Computed values

Calculations on the 189Os Mössbauer spectrum of Sc2ZrOs3Si3 in Amm2 with r2SCAN yield a ⟨δ⟩ relative to a ¹⁸⁹Ir Mössbauer source of -0.01 mm/s.

Calculations on the 189Os Mössbauer spectrum of U2Os3Si5 in C2/c with r2SCAN yield a ⟨δ⟩ relative to a ¹⁸⁹Ir Mössbauer source of -0.23 mm/s.